(0001) SnNbTaC surface (space group P-3m1, #164) by the study of adsorption in HSE06 (starting from r2SCAN's structures) -> hydrogen adsorption energy calculated with the HSE06 hybrid functional 0.13 eV
(110) TiO2 surface (space group C2/m, #12) by the study of adsorption in HSE06 (starting from r2SCAN's structures) -> hydrogen adsorption energy calculated with the HSE06 hybrid functional -0.01 eV